First-principles data

Crystal; Space group; Case; Functional; Remark; Result
rhombohedral ZnInGaO4; #160; substitutional manganese impurity at the indium site, ordered cell, q = +1, 3 unpaired spins, no phonon-electron scattering, n_def = 1e20 cm⁻³, isotropic average; HSE06 (partly with r2SCAN force constants) + T-matrix and Boltzmann transport; "the same calculation in r2SCAN missed its lab check on dopants that give free carriers; the defect's scattering is probably a little low; leaves out scattering by the defect's spin or reorientation; the change in the bonds probably reaches beyond the atoms calculated; the real, disordered material conducts heat much less well"; κL (300 K, defect IFC perturbation only) 22.7 W/m-K
tetragonal rutile SnO2; -; substitutional arsenic impurity at the oxygen site, orientationally averaged, 1×10²⁰ cm⁻³ defects in the +5 charge state, As displaced on relaxation into an interstitial–vacancy-like pair, without phonon–carrier scattering; r2SCAN + T-matrix and Boltzmann transport; "this method missed its lab check on dopants that give free carriers; its structure depends on the supercell's size"; lattice thermal conductivity at 300 K with defect scattering from the mass difference only 42.4 W/m-K
4H-SiC; -; substitutional sodium impurity at the carbon site, 4H, hexagonal C site, q=+2, 1 unpaired e⁻, Na in a vacancy–interstitial-like position, 1·10²⁰ defects per cm³, free-carrier scattering neglected, orientation average; HSE06 (partly with r2SCAN force constants) + T-matrix and Boltzmann transport; "the same calculation in r2SCAN missed its lab check on dopants that give free carriers; leaves out scattering by the defect's spin or reorientation; may not be converged in the phonon mesh; from a small supercell, whose images affect the defect strongly; rough, as a distortion around the defect is nearly unstable"; lattice thermal conductivity at 300 K with defect scattering from the mass difference only 435 W/m-K
beta-Ga2O3; C2/m; V on Ga's site, octahedral Ga site, charge +2, no free-carrier scattering, 1e20 defects/cm³, averaged over directions; r2SCAN + T-matrix and Boltzmann transport; "this method missed its lab check on dopants that give free carriers; the defect's scattering is probably a little low; the change in the bonds probably reaches beyond the atoms calculated"; "lattice contribution to thermal conductivity at 300 K including boundary scattering with Lb = 20 nm 5.26 W/m-K; lattice contribution to thermal conductivity at 300 K including boundary scattering with Lb = 100 nm 8.18 W/m-K; lattice contribution to thermal conductivity at 300 K including boundary scattering with Lb = 1000 nm 12.2 W/m-K"